Calculations on wurtzite boron arsenide (No. 186) ((10-10) biaxial strain, ε = +1%) with DFT (r2SCAN) yield a total energy per atom referenced to zero strain of 3.103 meV atom⁻¹ and a mean in-plane stress σ∥ (positive = tensile) of 3.646 GPa.
Calculations on Rh3Al2In (P4/mmm) with DFT-PBEsol yield a bulk elastic modulus of 195 GPa.
Calculations on ordered Cs₀.₅Rb₀.₅CdBi (No. 99) with hybrid DFT (HSE06) yield a V/N of 38 Å^3/atom.
Calculations on SrCa2S3 (P-3m1) with MACE-MPA-0+D3(BJ) (machine-learned potential) yield a Voigt–Reuss–Hill shear modulus of 39.11 GPa, a modulus of elasticity (Hill average) of 96.01 GPa, an elastic tensor component C11 of 107.5 GPa, an elastic tensor component C12 of 30.00 GPa, an elastic tensor component C13 of 38.51 GPa and an elastic tensor component C33 of 99.37 GPa.